Calculations on oxygen vacancy (V_O) close to the interface between amorphous HfO2 and amorphous In2O3 (at a depth of 5.4 Å in amorphous HfO2 from interface 1, 2-fold coordinated by Hf) with HISS (remark: one site in one model; shallow levels aren't counted; a nearby site is lower; a lower state of another sort isn't counted; a lower structure may be missing) yield a Fermi-level-independent charge state in the band gap of amorphous In2O3 of 2 e.